HSE06 run on GaHSe (Cm) finished: computed least direct gap = 2.90 eV, computed band gap with spin-orbit coupling = 2.80 eV
HSE06 run on Pb2(C2O4)Cl2 (C2/m) finished: computed least direct gap = 4.37 eV, computed band gap with spin-orbit coupling = 4.10 eV, computed least direct gap with spin-orbit coupling = 4.10 eV
r²SCAN+rVV10 run on Na3BiPu2Te6 (C2/m) finished: mean Bader charge (Na) = 0.85 e, mean Bader charge (Bi) = 0.91 e, mean Bader charge (Pu) = 1.62 e, mean Bader charge (Te) = -1.12 e
r²SCAN run on Ca2Mn2C2N (C2/m) finished: bulk modulus = 106 GPa
r²SCAN run on Sc3NiPd2 (P4/mmm) finished: unscreened plasma energy of free electrons = 6.26 eV, lowest plasmon = 11.34 eV, plasmonic quality −ε1/ε2 at 633 nm = 0.47, sunlight absorbed by an opaque piece = 39 %, daylight through a 10 nm film = 52 %, width of hyperbolic range = 0.00 eV
r²SCAN run on YSc2Mg2 (Cmcm) finished: states at the Fermi level per eV per atom of its element (Y 4d) = 1.16, states at the Fermi level per eV per atom of its element (Sc 3d) = 1.37
r²SCAN shifted to the HSE06 gap run on Cs2RbAsO4 (Imm2) finished: onset of direct absorption at 1 per μm = 5.49 eV, computed onset above band gap = 0.75 eV, onset of direct absorption at 10 per μm = 6.28 eV, direct absorption at 589 nm = 0.00 per μm, efficiency of an ideal solar cell 0.5 μm thick by direct absorption = 0.0 %
r²SCAN+rVV10 run on BiRuO5 (P1) finished: shear modulus = 13.5 GPa, Young's modulus = 34.8 GPa, Poisson ratio = 0.29, density = 5.87 g/cm³, hydrostatic bulk modulus = 18.4 GPa, universal anisotropy index = 3.8
r²SCAN+rVV10 run on C4H10Cl2FeN2 (C2/c) finished: net moment = 0.21 μB/atom
HSE06 run on Eu4MgTi3O12 (P-1) finished: computed least direct gap = 0.22 eV
r²SCAN run on Fe4Co8Ga3Ge (R-3m) finished: energy of formation = -0.25 eV/atom
r²SCAN+rVV10 run on Li2Ba2CeSe5 (C2/m) finished: energy above hull = 0.0 meV/atom, cohesive energy = 4.53 eV/atom, density = 5.03 g/cm³